| compound | case | theory | Hirshfeld charge on each CH₂ group [e] |
|---|---|---|---|
| gaseous c-C4H8 | name: cyclobutane | ωB97X-D3(BJ) | 0.00 |